Simulation summary

Compound & Space group & Functional & Remark & K/μ & Longitudinal sound velocity v_L [km/s] & Transverse acoustic velocity [km/s] & Average elastic wave velocity v_m [km/s] & Debye temperature θ_D [K] & Minimal lattice thermal conductivity (k_min) [W/(m·K)] \\
\hline
SnTaO3 & C2 & r2SCAN & - & 1.92 & 4.19 & 2.32 & 2.58 & 301 & 0.75 \\
Sr2SnO4 & P42/ncm & r2SCAN & - & 2.16 & 5.90 & 3.15 & 3.52 & 427 & 1.1 \\
YRh3 & P63/mmc & r2SCAN & metallic, and in good metals electrons carry most of the heat & 2.61 & 5.32 & 2.68 & 3.01 & 347 & 0.90 \\
Y2Ag7Al3 & P2/m & r2SCAN & metallic, and in good metals electrons carry most of the heat & 2.22 & 4.62 & 2.45 & 2.74 & 305 & 0.74 \\
Ca5Ge2Te2 & Cmce & r2SCAN+rVV10 & - & 1.42 & 4.71 & 2.84 & 3.14 & 309 & 0.63 \\
YAuZn3 & Cmcm & r2SCAN & metallic, and in good metals electrons carry most of the heat & 5.63 & 3.67 & 1.39 & 1.58 & 178 & 0.51 \\
Bi6O5F8 & P1 & r2SCAN & - & 1.70 & 3.56 & 2.04 & 2.27 & 274 & 0.70 \\
ZnTa2O6 & P321 & r2SCAN & - & 2.16 & 6.38 & 3.41 & 3.81 & 509 & 1.5 \\